Q: What does r²SCAN+U shifted to the HSE06 gap give for YMnCrO₆ (space group P-31c)?
A: The calculated absorption onset relative to the band gap is 0.05 eV, the direct absorption edge (α = 10 μm⁻¹) is 2.04 eV, the direct-transition absorption coefficient α(589 nm) is 19 per μm and the theoretical maximum power conversion efficiency of a 0.5 μm thick solar cell from direct absorption is 24.0 %.

Task: estimate the r²SCAN shifted to the HSE06 gap result for Ag₁₀Si₃S₁₁ (space group P-1).
Answer: calculated absorption onset relative to the band gap 0.68 eV, direct absorption edge (α = 10 μm⁻¹) 3.43 eV, direct-transition absorption coefficient α(589 nm) 0.00 per μm and theoretical maximum power conversion efficiency of a 0.5 μm thick solar cell from direct absorption 8.0 %